{"formula": "4H-silicon carbide", "sg": "P6₃mc, no. 186", "case": "pair made of interstitial F and a vanadium-for-Si substitution, 4H polytype, charge -1, spin 1/2, on the hexagonal site of Si, about Cs symmetry, nucleus: Si with 4 C at 1.89 to 1.91 Å, 3.11 Å from the atom with the most spin, mean of 2 alike", "xc": "PBEsol on HSE06 geometries", "remark": "a mean over unlike nuclei or directions; the isotropic part lacks core polarization", "isotropic hyperfine interaction with the ²⁹Si nucleus [MHz]": -3.16, "²⁹Si anisotropic HFCC A_aniso (A∥ = A_iso + 2A_aniso) [MHz]": -0.78}